Calculated properties

At the PBEsol level, AgBGeO₄ (No. 82) shows a ΔEf of -1.60 eV/atom. According to HSE06, BeMgZn₂S₄ (No. 111) ((100) biaxial strain, ε = -1.5%) has a calculated Eg of 4.14 eV. At the r2SCAN level, corundum-type V2O3 (R-3c) (+0.8% uniaxial strain along [0001]) shows a frequency of the lowest Γ-point optical mode (negative values denote imaginary frequencies) of 172.7 cm-1. According to PBEsol, B19 VPt (No. 51) (ε = +4.5% along [001], all other strain components zero) (remark: without LO-TO splitting) has a highest phonon wavenumber at q = 0 (without LO–TO splitting) of 226 cm-1.